Calculated properties

Ir3Si (space group I4/mcm), (001) surface
functional: r²SCAN
E_surf: 2.79 J/m^2